Relaxed structures from a DFT study of these cases:
- a Si vacancy with added H near the interface of nitrided SiO2 on 4H-SiC(11-20)
- a Si vacancy near the interface of nitrided SiO2 on 4H-SiC(11-20)

They can include metastable forms and reference structures, such as a clean host or a free molecule. Learned potentials proposed many of the starting structures, and made any amorphous part.

A periodic cell (C68H5N12O60Si106, charge -1, net moment 2 μB), relaxed in r2SCAN:
251
Lattice="10.6618 0 0 0 10.0772 0 0.2082 1.0451 27.3764" pbc="T T T"
Si 2.632 0.171 0.6
C 2.72 2.132 0.561
Si 0.944 2.882 0.638
Si 8.013 0.403 0.729
Si 9.947 5.387 0.684
Si 6.195 7.817 0.712
C 6.3 9.691 0.7
Si 6.264 2.855 0.784
Si 4.584 5.288 0.779
Si 0.933 7.842 0.772
N 1.002 9.606 0.848
N 7.849 2.154 0.907
N 0.873 4.645 0.851
N 6.209 4.608 0.895
N 4.62 7.04 0.903
N 10.006 7.138 0.896
C 0.037 2.129 2.131
C 8.93 4.669 2.123
C 7.201 7.173 2.15
C 3.615 9.661 2.126
Si 0.072 0.24 2.172
Si 5.372 0.265 2.201
C 5.343 2.148 2.243
Si 3.578 2.746 2.204
Si 8.907 2.779 2.178
C 3.579 4.644 2.218
Si 1.815 5.274 2.206
Si 7.16 5.286 2.199
C 1.871 7.155 2.218
Si 3.642 7.754 2.209
Si 8.976 7.801 2.182
C 8.959 9.702 2.156
Si 2.715 0.221 3.713
Si 8.065 0.25 3.738
C 2.689 2.12 3.724
C 8.059 2.153 3.749
Si 0.913 2.754 3.725
C 0.93 4.647 3.746
Si 9.817 5.285 3.731
C 9.826 7.186 3.747
Si 6.294 7.801 3.734
C 0.934 9.689 3.738
C 6.282 9.693 3.725
Si 6.267 2.769 3.765
C 6.281 4.663 3.757
Si 4.49 5.276 3.765
C 4.513 7.177 3.763
Si 0.953 7.796 3.757
Si 0.056 0.241 5.286
Si 5.39 0.242 5.274
C 0.045 2.135 5.273
C 5.376 2.137 5.285
Si 3.595 2.753 5.279
Si 8.934 2.763 5.294
C 3.6 4.643 5.287
C 8.935 4.653 5.273
Si 1.821 5.275 5.289
Si 7.16 5.285 5.294
C 1.837 7.173 5.285
C 7.171 7.179 5.27
Si 3.616 7.798 5.292
Si 8.946 7.802 5.29
C 3.609 9.688 5.261
C 8.941 9.691 5.277
C 2.711 2.135 6.817
C 8.043 2.139 6.827
Si 0.934 2.759 6.822
Si 6.266 2.764 6.827
C 0.937 4.647 6.821
C 6.271 4.652 6.824
Si 4.493 5.279 6.83
Si 9.824 5.282 6.825
C 4.5 7.175 6.822
C 9.831 7.177 6.82
Si 0.946 7.798 6.826
Si 6.275 7.802 6.812
C 0.942 9.688 6.824
C 6.273 9.69 6.807
Si 2.717 10.318 6.817
Si 8.05 10.321 6.826
C 5.376 2.137 8.35
C 1.839 7.174 8.347
C 7.164 7.18 8.336
Si 5.384 10.322 8.349
C 10.708 2.135 8.356
Si 3.601 2.762 8.368
Si 8.931 2.76 8.377
C 8.934 4.649 8.359
C 3.603 4.65 8.358
Si 1.827 5.279 8.365
Si 7.159 5.285 8.369
Si 3.613 7.8 8.366
Si 8.942 7.797 8.366
C 3.606 9.69 8.352
C 8.939 9.688 8.36
Si 10.714 10.318 8.376
C 2.707 2.137 9.905
C 8.039 2.134 9.913
Si 0.928 2.756 9.907
Si 6.261 2.769 9.892
C 0.935 4.644 9.893
C 6.27 4.647 9.891
Si 4.499 5.282 9.903
Si 9.819 5.277 9.911
C 4.505 7.18 9.897
C 9.847 7.173 9.883
Si 0.955 7.795 9.892
Si 6.273 7.81 9.892
C 0.944 9.685 9.916
C 6.272 9.694 9.874
Si 2.716 10.32 9.908
Si 8.053 10.316 9.914
C 7.287 7.104 11.254
C 10.707 2.125 11.439
C 5.369 2.174 11.414
C 8.931 4.627 11.449
C 3.612 4.658 11.428
Si 1.831 5.273 11.43
C 1.845 7.179 11.404
Si 3.622 7.803 11.445
C 3.604 9.702 11.444
C 8.944 9.689 11.447
Si 5.38 10.346 11.393
Si 8.922 2.743 11.475
Si 3.586 2.776 11.454
Si 7.154 5.272 11.453
Si 8.982 7.8 11.455
Si 10.72 10.306 11.481
C 6.285 9.954 12.93
C 2.668 2.15 13.034
C 8.028 2.134 13.05
Si 0.893 2.725 13.012
Si 6.251 2.787 12.991
C 0.935 4.628 12.97
C 6.268 4.676 13.015
Si 4.488 5.297 12.994
Si 9.842 5.285 12.969
C 4.479 7.165 12.993
C 9.901 7.169 12.956
H 5.528 7.488 13.012
Si 0.993 7.785 12.975
Si 2.709 10.342 13.004
Si 8.088 10.281 13.033
C 0.959 9.675 13.073
N 2.008 7.11 14.241
N 10.588 1.996 14.322
N 5.213 2.19 14.281
N 3.49 4.635 14.308
Si 1.886 5.375 14.407
N 7.389 7.108 14.405
N 9.025 9.574 14.359
Si 5.337 10.505 14.39
Si 9.009 2.775 14.546
Si 3.633 2.896 14.469
Si 7.26 5.445 14.474
Si 3.59 7.826 14.473
Si 8.909 7.782 14.463
C 3.655 9.697 14.483
C 9.024 4.656 14.553
Si 10.6 10.321 14.559
H 3.134 10.05 15.383
O 6.343 10.154 15.594
O 0.954 5.116 15.736
O 9.795 7.131 15.736
H 8.435 2.26 15.811
O 6.46 4.834 15.777
Si 10.015 5.512 15.9
O 4.156 7.32 15.913
O 3.12 2.526 15.995
O 0.464 9.903 16.082
O 4.162 4.674 17.131
Si 5.758 5.016 17.19
Si 6.412 10 17.163
Si 3.335 3.32 17.406
O 9.561 5.063 17.403
Si 4.664 7.568 17.415
O 5.17 9.088 17.637
O 7.803 9.334 17.581
O 5.866 6.534 17.732
Si 0.552 9.962 17.706
O 6.425 1.377 17.823
O 0.417 1.432 18.135
O 1.911 3.585 18.101
O 6.408 3.982 18.253
O 1.974 9.412 18.258
O 4.218 2.486 18.498
O 3.469 7.316 18.484
O 10.103 9.147 18.585
Si 5.825 2.554 18.716
Si 0.952 2.659 19.012
Si 9.887 5.019 18.974
Si 8.545 9.283 19.003
O 0.452 6.033 19.321
Si 2.769 8.494 19.331
O 10.326 3.533 19.446
O 7.906 8.027 19.799
O 8.635 5.489 19.908
O 8.273 10.587 19.947
O 3.948 9.325 20.063
O 6.293 2.33 20.238
O 1.815 2.155 20.284
O 1.81 7.9 20.502
Si 0.678 6.783 20.738
Si 8.45 6.863 20.762
Si 7.209 1.205 20.955
O 9.918 7.397 21.235
Si 4.567 9.782 21.473
O 6.153 10.147 21.466
Si 2.354 1.83 21.751
O 3.749 1.038 21.858
O 1.054 5.712 21.906
O 7.48 6.628 22.029
O 8.062 1.961 22.117
O 1.178 0.969 22.477
O 4.308 8.585 22.534
O 2.647 3.164 22.631
O 9.693 4.116 22.645
O 7.012 4.22 22.936
Si 8.335 3.276 23.029
Si 0.19 5.157 23.162
Si 6.851 5.799 23.283
O 5.313 6.307 23.549
Si 4.945 7.883 23.836
O 10.186 6.367 23.975
O 6.397 8.534 24.056
Si 1.026 10.84 24.072
Si 2.316 3.389 24.197
O 1.206 4.544 24.252
O 10.138 10.716 24.442
O 1.913 9.584 24.525
O 8.591 2.788 24.563
O 7.695 5.986 24.665
O 1.649 2.057 24.825
O 8.89 8.261 25.049
O 7.563 10.526 25.014
O 3.605 3.743 25.089
Si 9.101 6.661 25.114
O 4.012 8.22 25.132
Si 8.897 1.336 25.193
Si 7.434 8.936 25.198
Si 2.855 9.17 25.771
Si 4.042 3.994 26.621
O 9.536 6.124 26.579
O 6.906 8.401 26.621
O 3.395 10.49 26.613
O 9.169 1.322 26.779
O 5.595 3.476 26.829
H 0.411 3.618 26.778
O 4.111 5.622 26.843
O 1.889 8.367 26.794
H 5.969 11.083 27.186

A periodic cell (C68H5N12O60Si106, charge +1), relaxed in r2SCAN:
251
Lattice="10.6618 0 0 0 10.0772 0 0.2082 1.0451 27.3764" pbc="T T T"
Si 2.627 0.176 0.592
C 2.717 2.137 0.56
Si 0.941 2.888 0.63
Si 8.008 0.408 0.721
Si 9.94 5.393 0.677
Si 6.187 7.825 0.708
C 6.294 9.698 0.7
Si 6.262 2.862 0.779
Si 4.58 5.295 0.776
Si 0.925 7.849 0.766
N 0.997 9.612 0.848
N 7.846 2.158 0.908
N 6.204 4.614 0.899
N 0.866 4.65 0.851
N 4.615 7.046 0.91
N 10 7.143 0.9
C 0.033 2.136 2.131
C 8.925 4.676 2.125
C 3.609 9.667 2.128
Si 0.066 0.247 2.163
Si 5.366 0.273 2.195
C 5.339 2.156 2.245
Si 3.574 2.752 2.197
Si 8.904 2.785 2.171
C 3.573 4.65 2.22
Si 1.81 5.281 2.197
Si 7.156 5.294 2.196
C 1.863 7.162 2.219
C 7.194 7.181 2.155
Si 3.634 7.762 2.206
Si 8.969 7.808 2.176
C 8.953 9.709 2.156
Si 2.709 0.227 3.705
Si 8.059 0.257 3.728
C 2.685 2.127 3.727
Si 0.909 2.76 3.715
C 0.924 4.653 3.746
Si 9.811 5.291 3.722
Si 0.945 7.803 3.746
Si 6.286 7.809 3.729
C 0.929 9.695 3.737
C 6.276 9.7 3.728
C 8.055 2.16 3.75
Si 6.262 2.777 3.759
C 6.275 4.67 3.761
Si 4.484 5.283 3.759
C 4.506 7.184 3.77
C 9.818 7.192 3.75
Si 0.05 0.249 5.273
Si 5.383 0.25 5.264
C 0.041 2.142 5.274
C 5.372 2.145 5.29
Si 3.59 2.76 5.27
Si 8.929 2.771 5.284
C 3.593 4.65 5.293
C 8.928 4.66 5.275
Si 1.815 5.281 5.277
Si 7.153 5.292 5.288
C 1.829 7.178 5.283
C 7.162 7.187 5.282
Si 3.606 7.806 5.287
Si 8.937 7.81 5.281
C 3.604 9.695 5.265
C 8.935 9.698 5.277
C 2.708 2.142 6.823
C 8.038 2.147 6.83
Si 0.931 2.765 6.808
Si 6.262 2.772 6.819
C 0.93 4.653 6.82
C 6.264 4.661 6.832
Si 4.486 5.285 6.823
Si 9.818 5.288 6.813
C 4.489 7.181 6.837
C 9.821 7.184 6.824
Si 0.937 7.807 6.805
Si 6.26 7.814 6.808
C 0.938 9.694 6.823
C 6.266 9.699 6.811
Si 2.713 10.325 6.808
Si 8.045 10.331 6.811
Si 1.818 5.282 8.346
C 1.826 7.178 8.338
Si 8.923 7.81 8.35
Si 5.382 10.335 8.339
C 10.703 2.14 8.355
C 5.375 2.151 8.358
Si 3.598 2.768 8.36
Si 8.928 2.767 8.363
C 3.598 4.658 8.369
C 8.925 4.656 8.362
Si 7.152 5.292 8.363
C 7.15 7.187 8.353
Si 3.604 7.808 8.367
C 3.605 9.695 8.362
C 8.934 9.697 8.359
Si 10.71 10.328 8.356
Si 0.923 7.809 9.842
C 2.705 2.136 9.911
C 8.042 2.147 9.919
Si 0.926 2.754 9.89
Si 6.263 2.773 9.891
C 0.922 4.641 9.884
C 6.269 4.665 9.912
Si 4.493 5.28 9.902
Si 9.807 5.28 9.896
C 4.501 7.181 9.941
C 9.814 7.177 9.881
Si 6.265 7.838 9.901
C 0.942 9.692 9.911
C 6.273 9.711 9.873
Si 2.717 10.324 9.898
Si 8.057 10.33 9.897
C 1.799 7.171 11.334
C 7.269 7.165 11.303
C 10.713 2.132 11.443
C 5.376 2.173 11.426
Si 3.586 2.756 11.449
C 3.605 4.641 11.432
Si 1.821 5.257 11.394
Si 3.549 7.822 11.42
C 8.961 9.709 11.444
Si 5.402 10.329 11.404
Si 8.924 2.751 11.467
C 8.926 4.651 11.464
Si 7.144 5.299 11.46
Si 8.988 7.832 11.451
C 3.607 9.7 11.46
Si 10.731 10.318 11.464
Si 1.018 7.804 12.877
C 6.311 9.855 12.914
C 2.682 2.13 13.047
Si 0.906 2.706 13.006
Si 6.254 2.78 12.987
C 0.948 4.614 12.963
C 6.252 4.716 13.041
Si 4.43 5.228 13.015
Si 9.86 5.28 12.97
C 9.932 7.171 12.979
Si 2.725 10.339 13.008
Si 8.089 10.288 13.007
C 8.034 2.151 13.056
C 3.931 7.047 13.134
C 0.98 9.668 13.083
N 2.336 7.021 13.976
H 6.724 7.594 13.953
N 10.602 1.999 14.33
N 5.26 2.151 14.291
N 3.515 4.542 14.341
Si 1.949 5.289 14.368
N 9.036 9.586 14.353
Si 5.403 10.471 14.386
Si 3.66 2.812 14.502
Si 7.273 5.357 14.516
N 7.44 7.084 14.458
Si 9 7.832 14.477
C 3.675 9.766 14.532
Si 9.023 2.767 14.559
C 9.046 4.672 14.571
Si 10.624 10.327 14.579
Si 3.698 7.961 14.671
H 3.195 10.182 15.428
O 6.352 10.033 15.604
O 1.01 5.286 15.695
H 8.445 2.266 15.824
O 6.477 4.839 15.824
O 9.777 7.148 15.759
Si 10.046 5.531 15.928
O 3.164 2.472 16.027
O 4.181 7.378 16.066
O 0.486 9.873 16.08
O 4.189 4.654 17.142
Si 6.477 10.006 17.19
Si 5.776 5.001 17.255
Si 3.372 3.29 17.44
O 9.637 5.053 17.409
Si 4.738 7.589 17.587
O 7.886 9.366 17.574
O 6.469 1.423 17.739
Si 0.591 9.933 17.726
O 5.922 6.517 17.782
O 5.267 9.098 17.754
O 0.475 1.406 18.129
O 1.935 3.565 18.09
O 2.016 9.345 18.223
O 6.441 3.974 18.292
O 4.261 2.462 18.516
O 3.547 7.313 18.629
O 10.148 9.118 18.598
Si 5.87 2.529 18.73
Si 0.993 2.634 19.03
Si 9.931 5.002 19.006
Si 8.588 9.259 19.025
O 0.486 6.023 19.347
O 10.359 3.504 19.439
Si 2.774 8.512 19.402
O 7.916 7.984 19.753
O 8.654 5.464 19.895
O 8.306 10.548 19.974
O 3.914 9.405 20.104
O 6.338 2.273 20.231
O 1.872 2.133 20.282
O 1.784 7.929 20.537
Si 0.677 6.784 20.773
Si 8.444 6.837 20.757
Si 7.244 1.168 20.994
O 9.903 7.389 21.23
Si 4.575 9.805 21.523
O 6.172 10.122 21.487
Si 2.379 1.838 21.777
O 3.792 1.076 21.924
O 1.056 5.717 21.931
O 7.458 6.608 22.005
O 8.087 1.95 22.134
O 1.198 0.965 22.473
O 4.301 8.581 22.542
O 2.625 3.193 22.63
O 9.695 4.119 22.648
O 7.013 4.209 22.931
Si 8.342 3.276 23.044
Si 0.188 5.157 23.186
Si 6.841 5.787 23.279
O 5.306 6.3 23.545
Si 4.941 7.874 23.845
O 10.182 6.376 23.979
O 6.393 8.529 24.056
Si 1.029 10.838 24.07
Si 2.311 3.396 24.206
O 1.196 4.545 24.281
O 10.139 10.72 24.433
O 1.913 9.579 24.524
O 8.596 2.794 24.576
O 7.691 5.986 24.653
O 1.656 2.053 24.823
O 7.561 10.529 25.011
O 3.606 3.747 25.087
Si 9.092 6.665 25.114
O 4.011 8.213 25.141
O 8.884 8.265 25.055
Si 8.9 1.334 25.192
Si 7.428 8.94 25.197
Si 2.852 9.166 25.77
Si 4.041 4 26.617
O 9.522 6.125 26.581
O 6.899 8.406 26.623
O 3.392 10.487 26.617
O 9.169 1.316 26.781
O 5.593 3.48 26.83
H 0.401 3.618 26.776
O 4.106 5.628 26.845
O 1.884 8.367 26.796
H 5.963 11.089 27.185

A periodic cell (C68H5N12O60Si106, charge +2, net moment 1 μB), relaxed in r2SCAN:
251
Lattice="10.6618 0 0 0 10.0772 0 0.2082 1.0451 27.3764" pbc="T T T"
Si 2.63 0.173 0.574
C 2.718 2.133 0.552
Si 0.939 2.881 0.617
Si 8.012 0.405 0.707
Si 9.938 5.389 0.661
Si 0.928 7.842 0.75
Si 6.189 7.823 0.692
C 6.295 9.696 0.692
Si 6.261 2.86 0.765
N 0.864 4.643 0.846
Si 4.58 5.293 0.761
N 1.002 9.605 0.849
N 7.844 2.154 0.904
N 6.202 4.611 0.892
N 4.618 7.043 0.906
N 10.004 7.139 0.894
C 0.034 2.13 2.126
C 8.928 4.671 2.118
C 7.195 7.177 2.145
C 3.609 9.663 2.124
Si 0.067 0.243 2.155
Si 5.369 0.271 2.183
C 5.34 2.152 2.238
Si 3.57 2.748 2.185
Si 8.9 2.782 2.162
C 3.575 4.646 2.213
Si 1.807 5.276 2.186
Si 7.155 5.292 2.183
C 1.865 7.156 2.212
Si 3.636 7.758 2.192
Si 8.972 7.804 2.165
C 8.953 9.704 2.151
Si 2.713 0.223 3.697
Si 8.062 0.254 3.72
C 2.687 2.121 3.721
C 8.055 2.155 3.746
Si 0.904 2.755 3.708
C 0.927 4.646 3.741
Si 4.48 5.279 3.75
Si 9.807 5.287 3.712
C 9.82 7.186 3.744
Si 0.949 7.797 3.738
Si 6.29 7.804 3.717
C 0.93 9.688 3.736
C 6.275 9.695 3.722
Si 6.256 2.773 3.752
C 6.278 4.665 3.754
C 4.507 7.178 3.764
Si 0.052 0.243 5.272
Si 5.387 0.245 5.262
C 0.042 2.136 5.27
C 5.373 2.139 5.286
Si 3.585 2.755 5.267
Si 8.923 2.767 5.282
C 3.597 4.644 5.287
C 8.932 4.654 5.27
Si 1.812 5.276 5.273
Si 7.149 5.288 5.282
C 1.83 7.171 5.278
C 7.163 7.181 5.272
Si 3.61 7.801 5.283
Si 8.941 7.805 5.276
C 3.604 9.689 5.263
C 8.933 9.692 5.275
C 2.709 2.136 6.82
C 8.04 2.141 6.828
Si 0.926 2.76 6.81
Si 6.258 2.766 6.819
C 0.933 4.647 6.817
C 6.267 4.653 6.826
Si 4.484 5.279 6.822
Si 9.815 5.284 6.812
C 4.491 7.175 6.834
C 9.822 7.178 6.82
Si 0.94 7.801 6.804
Si 6.267 7.807 6.805
C 0.937 9.688 6.823
C 6.266 9.691 6.81
Si 2.715 10.32 6.81
Si 8.046 10.325 6.814
Si 1.819 5.278 8.347
C 1.83 7.173 8.334
C 7.149 7.18 8.345
Si 5.383 10.325 8.346
C 5.375 2.139 8.357
C 10.704 2.136 8.354
Si 3.597 2.762 8.363
Si 8.925 2.762 8.367
C 3.602 4.652 8.365
C 8.928 4.651 8.358
Si 7.151 5.286 8.361
Si 3.606 7.802 8.368
Si 8.925 7.803 8.351
C 3.604 9.689 8.362
C 8.932 9.691 8.361
Si 10.709 10.323 8.362
Si 0.922 7.804 9.84
C 2.707 2.134 9.912
C 8.042 2.139 9.92
Si 0.926 2.751 9.894
Si 6.262 2.768 9.892
C 0.927 4.638 9.881
C 6.269 4.649 9.901
Si 4.496 5.275 9.904
Si 9.811 5.276 9.896
C 4.5 7.176 9.941
C 9.822 7.173 9.878
Si 6.269 7.821 9.897
C 0.94 9.689 9.912
C 6.272 9.699 9.886
Si 2.714 10.322 9.902
Si 8.055 10.323 9.908
C 7.292 7.114 11.268
C 1.797 7.173 11.334
C 10.716 2.127 11.443
C 5.375 2.177 11.431
C 3.608 4.646 11.431
Si 1.823 5.258 11.394
Si 7.158 5.277 11.442
Si 3.544 7.821 11.421
Si 8.991 7.817 11.448
Si 5.386 10.342 11.403
Si 8.931 2.749 11.47
Si 3.586 2.763 11.454
C 8.937 4.637 11.457
C 3.604 9.7 11.463
C 8.952 9.699 11.455
Si 10.728 10.314 11.471
Si 1.016 7.809 12.879
C 6.296 9.957 12.95
C 2.686 2.14 13.05
Si 0.909 2.713 13.008
Si 6.256 2.796 12.996
C 0.952 4.62 12.96
C 6.261 4.726 13.03
Si 4.437 5.24 13.015
Si 9.863 5.281 12.966
C 9.93 7.171 12.977
Si 2.721 10.349 13.012
Si 8.104 10.305 13.028
C 8.038 2.16 13.059
C 3.926 7.057 13.137
C 0.978 9.673 13.085
N 2.344 7.032 13.973
N 10.603 2.013 14.33
N 5.262 2.193 14.316
N 3.518 4.559 14.338
Si 1.953 5.297 14.368
N 9.044 9.599 14.365
Si 5.383 10.528 14.429
Si 3.655 2.837 14.513
Si 7.274 5.382 14.507
N 7.463 7.112 14.46
Si 9.027 7.845 14.482
C 3.666 9.786 14.539
Si 9.025 2.786 14.563
C 9.047 4.694 14.567
Si 10.632 10.342 14.589
H 6.668 7.69 14.697
Si 3.697 7.979 14.675
H 3.168 10.191 15.431
O 6.328 9.995 15.613
O 1.018 5.281 15.693
O 9.843 7.177 15.75
H 8.447 2.285 15.827
O 6.448 4.897 15.804
Si 10.06 5.553 15.931
O 3.152 2.492 16.03
O 4.221 7.401 16.058
O 0.5 9.886 16.079
O 4.181 4.672 17.141
Si 6.47 10.006 17.207
Si 5.768 5.019 17.252
Si 3.365 3.308 17.447
O 9.633 5.074 17.403
Si 4.732 7.599 17.604
O 7.881 9.366 17.572
O 6.461 1.435 17.716
Si 0.591 9.945 17.729
O 5.918 6.53 17.796
O 5.261 9.107 17.782
O 0.467 1.42 18.12
O 1.928 3.58 18.093
O 2.015 9.361 18.227
O 6.449 3.979 18.262
O 4.263 2.479 18.513
O 3.524 7.317 18.618
O 10.146 9.124 18.591
Si 5.873 2.541 18.718
Si 0.983 2.644 19.026
Si 9.923 5.013 19.004
Si 8.589 9.263 19.025
O 0.48 6.03 19.346
O 10.347 3.512 19.431
Si 2.763 8.518 19.405
O 7.916 7.992 19.754
O 8.644 5.471 19.888
O 8.306 10.556 19.964
O 3.911 9.401 20.103
O 6.348 2.285 20.215
O 1.863 2.134 20.273
O 1.775 7.936 20.539
Si 0.673 6.787 20.774
Si 8.439 6.841 20.756
Si 7.244 1.176 20.985
O 9.897 7.386 21.236
Si 4.575 9.81 21.517
O 6.17 10.132 21.476
Si 2.375 1.838 21.766
O 3.79 1.082 21.915
O 1.059 5.717 21.929
O 7.451 6.609 22.002
O 8.086 1.95 22.131
O 1.197 0.962 22.464
O 4.3 8.59 22.541
O 2.616 3.194 22.62
O 9.693 4.121 22.644
O 7.01 4.207 22.931
Si 8.341 3.277 23.038
Si 0.189 5.155 23.18
Si 6.837 5.785 23.273
O 5.303 6.3 23.543
Si 4.944 7.874 23.834
O 10.186 6.375 23.977
O 6.397 8.53 24.047
Si 1.03 10.834 24.058
Si 2.305 3.392 24.194
O 1.19 4.54 24.282
O 10.141 10.713 24.43
O 1.911 9.573 24.517
O 8.599 2.793 24.573
O 7.687 5.987 24.649
O 1.658 2.046 24.818
O 7.562 10.528 25.02
O 3.603 3.742 25.077
Si 9.09 6.662 25.102
O 4.019 8.211 25.138
O 8.889 8.263 25.056
Si 8.903 1.333 25.181
Si 7.432 8.938 25.185
Si 2.856 9.161 25.753
Si 4.042 3.997 26.599
O 9.516 6.119 26.575
O 6.899 8.4 26.614
O 3.394 10.481 26.611
O 9.179 1.318 26.776
O 5.591 3.476 26.823
H 0.395 3.608 26.769
O 4.103 5.624 26.838
O 1.893 8.361 26.79
H 5.971 11.084 27.171
